DFT results

* α-quartz SiO2(0001) with a surface F density of 9.7 nm⁻², etch step (*O)2SiF2 + CHF3(g) → (*O)SiF3 + *OCHF2 (CHF3 breaking the Si-O back bond), 1.44 nm² cell: HSE06-D3(BJ)//r²SCAN+rVV10 with a ωB97M-V cluster correction (remark: r2SCAN+rVV10 missed its lab check on barriers) Ea (from the adsorbed state) 3.16 eV, transition-state energy relative to the separated reactants 3.00 eV, reverse barrier 1.68 eV, overall Ea (max. rise from any state to a later state) 3.16 eV